Within r²SCAN, a Ga vacancy near the interface of pseudomorphic Al0.25Ga0.75N on GaN(0001) (1.0 Å into the Al0.25Ga0.75N from interface 2, the N face, (000-1), of GaN against Al0.25Ga0.75N, at a site bonded to 4 N) (remark: one site in one model; shallow levels aren't counted; the defect moves or rebonds away from this site) is found to have a stable charge with the Fermi level at the VBM of GaN of 3 e and a stable charge with the Fermi level at the CBM of GaN of -3 e.
Within TASK, an N vacancy with added F near the interface of Al2SiO5 on GaN(0001) (1.5 Å into the GaN from interface 1, the Ga face, (0001), of GaN against Al2SiO5) (remark: one site in one model; shallow levels aren't counted; its depth differs with its charge) is found to have a stable charge with the Fermi level at the VBM of GaN of 2 e and a stable charge with the Fermi level at the CBM of GaN of 0.00 e.
Within TASK, O_i near the Al2O3/GaN(0001) interface (3.2 Å into the GaN from interface 1, the Ga face, (0001), of GaN against Al2O3, bonded to 4 Ga at charge +2, bonded to 2 Ga + 1 N at charge 0) (remark: one site in one model; shallow levels aren't counted; includes a wider rearrangement of the stack; the defect moves or rebonds away from this site) is found to have a stable charge with the Fermi level at the VBM of GaN of 2 e and a stable charge with the Fermi level at the CBM of GaN of 0.00 e.
an N dangling bond (backed by two Si and one Ga) near the interface of Si3N4 on the polar faces of GaN (1.4 Å into the amorphous Si3N4 from interface 1, the Ga face, (0001), of GaN against Si3N4) was studied in r²SCAN (remark: one site in one model; shallow levels aren't counted; the carrier is trapped on other atoms nearby), where its stable charge with the Fermi level at the VBM of GaN equals 0.00 e and its stable charge with the Fermi level at the CBM of GaN equals -1 e.
Within HSE, substitutional Si on the Ga site near the interface of SiO2 on the polar faces of GaN (3.3 Å into the GaN from interface 1 (Ga-face (0001) GaN against SiO2), site bonded to 4 N) (remark: one site in one model; shallow levels aren't counted) is found to have a stable charge with the Fermi level at the VBM of GaN of 1 e and a stable charge with the Fermi level at the CBM of GaN of 0.00 e.